Calculated properties

According to HSE, intermetallic LaNi3Cu (No. 74) has a density of electronic states g(E) within roughly 0.4 eV on either side of the Fermi level of 0.369 states/eV per atom.
According to DFT-LDA, Zr6PdIn (Pm-3) has a density of electronic states g(E) within roughly 0.4 eV on either side of the Fermi level of 1.086 states/eV per atom.
At the r2SCAN+rVV10 level, zirconium titanium molybdenum selenide (Zr2TiMoSe8) (No. 12) shows a density of electronic states g(E) within roughly 0.4 eV on either side of the Fermi level of 0.483 states/eV per atom.
At the r²SCAN level, strontium calcium nickel silicide (SrCa5Ni3Si9) (No. 38) shows a density of electronic states g(E) within roughly 0.4 eV on either side of the Fermi level of 0.319 states/eV per atom and a mixing energy relative to Ca2NiSi3 and Sr2NiSi3 in the P-62m structure of 14.13 meV atom⁻¹.
According to GGA-PBEsol, zirconium nickel silicide (Zr2Ni2Si3) (No. 11) has a density of electronic states g(E) within roughly 0.4 eV on either side of the Fermi level of 0.465 states/eV per atom.
At the r²SCAN level, a neutral Au-on-Ga antisite (Au_Ga) in intermetallic Au6Cu2Ga (No. 12) (simulation box of 36 atoms) shows a density of electronic states g(E) within roughly 0.4 eV on either side of the Fermi level of 0.274 states/eV per atom.
According to HSE, a neutral Co vacancy (V_Co) (site 2 of 2) in intermetallic MoCo6Al (No. 187) (simulation box of 24 atoms) has a density of electronic states g(E) within roughly 0.4 eV on either side of the Fermi level of 0.340 states/eV per atom, an electron spin polarization in an energy window around EF of 6.31 %, a total spin moment per cell of 26.28 μB and a largest local magnetic moment (spin contribution) of 1.865 μB.
At the GGA-PBEsol level, a neutral Nb-on-Rh antisite (Nb_Rh) (site 1 of 4) in intermetallic Nb3Rh7 (No. 2) (simulation box of 30 atoms) shows a density of electronic states g(E) within roughly 0.4 eV on either side of the Fermi level of 0.724 states/eV per atom.
At the r²SCAN level, S substituting for Se (next to 6 Sn) in Ag4Sn2Se5 (P-1) (1 in 15) shows a density of electronic states g(E) within roughly 0.4 eV on either side of the Fermi level of 0.463 states/eV per atom.
According to GGA-PBEsol, Mn-site Fe (Fe_Mn) in intermetallic TiMnAl2 (No. 123) (1 of 8 replaced) has a density of electronic states g(E) within roughly 0.4 eV on either side of the Fermi level of 0.780 states/eV per atom, an electron spin polarization in an energy window around EF of -22.48 %, a total spin moment per cell of 18.91 μB and a largest local magnetic moment (spin contribution) of 2.350 μB.
At the MS1 level, a neutral Rb vacancy (V_Rb) (6-fold site) in rubidium nickel oxide (Rb4NiO4) (No. 12) (simulation box of 36 atoms) shows a density of electronic states g(E) within roughly 0.4 eV on either side of the Fermi level of 0.363 states/eV per atom, an electron spin polarization in an energy window around EF of -69.58 %, a total spin moment per cell of 9 μB and a largest local magnetic moment (spin contribution) of 1.045 μB.
According to r²SCAN, neutral interstitial N (N_i) in PSb3Zr5 (No. 193) (simulation box of 36 atoms) has a density of electronic states g(E) within roughly 0.4 eV on either side of the Fermi level of 0.509 states/eV per atom.
According to HSE, Ir-site Ru (Ru_Ir) (4-fold site) in intermetallic Y2Ir3PdGa4 (No. 21) (1 of 9 replaced) has a density of electronic states g(E) within roughly 0.4 eV on either side of the Fermi level of 0.419 states/eV per atom.
According to revTPSS, ruthenium nickel silicide (RuNi3Si8) (No. 69) has a density of electronic states g(E) within roughly 0.4 eV on either side of the Fermi level of 0.225 states/eV per atom.
At the optB86b-vdW level, MgSc3Ru2 (P4/mmm) shows a density of electronic states g(E) within roughly 0.4 eV on either side of the Fermi level of 0.590 states/eV per atom.
According to HSE03, Sn-site Zn (Zn_Sn) in intermetallic WNi9Sn2 (No. 123) (1 of 8 replaced) has a density of electronic states g(E) within roughly 0.4 eV on either side of the Fermi level of 0.552 states/eV per atom.